a-InGaO (In:Ga = 1:1), O atom (bonded to 3 Ga; 2.49 Å from the defect) at interstitial H (charge -1; as H on metal; nearest metals In at 1.8 Å, In at 2.2 Å, In at 2.5 Å, Ga at 3.0 Å and Ga at 3.2 Å) by DFT (r2SCAN) (remark: such values missed their lab check; a learned potential made the glass; usually not the lowest form at this charge) → ¹⁷O quadrupole coupling C_Q (eQV_zz/h) 6.14 MHz, asymmetry ηQ of the quadrupole coupling tensor 0.36
a-InGaO (In:Ga = 2:1), O atom (bonded to 3 In and 1 Ga; 2.80 Å from the defect) at an O vacancy holding two H (charge +2; as one H on metal and a hydroxyl; the missing O was bonded to 2 In and 1 Ga; nearest metals Ga at 1.9 Å, In at 2.2 Å, In at 2.2 Å, In at 3.4 Å and In at 3.7 Å) by DFT (r2SCAN) (remark: such values missed their lab check; a learned potential made the glass) → ¹⁷O quadrupole coupling C_Q (eQV_zz/h) -2.89 MHz, asymmetry ηQ of the quadrupole coupling tensor 0.71
amorphous In-Ga oxide (In:Ga = 1:2), O atom (bonded to 3 Ga; 3.83 Å from the defect) at interstitial H (charge +1; as a hydroxyl; nearest metals Ga at 2.3 Å, Ga at 2.4 Å, In at 2.5 Å, Ga at 3.0 Å and In at 3.0 Å) by DFT (r2SCAN) (remark: such values missed their lab check; a learned potential made the glass) → ¹⁷O quadrupole coupling C_Q (eQV_zz/h) 6.18 MHz, asymmetry ηQ of the quadrupole coupling tensor 0.27
amorphous In-Zn oxide (In:Zn = 1:1), O atom (bonded to 1 In and 3 Zn; 3.33 Å from the defect) at interstitial H (charge -1; as a hydroxyl; nearest metals Zn at 2.4 Å, Zn at 2.5 Å, Zn at 2.6 Å, Zn at 2.8 Å and In at 3.3 Å) by LAK on r²SCAN geometries (remark: such values missed their lab check; a learned potential made the glass; it may ionize in a larger cell; metals trap two of the electrons, and in HSE06 such forms are almost never as stable as charge +1) → ¹⁷O quadrupole coupling C_Q (eQV_zz/h) 2.94 MHz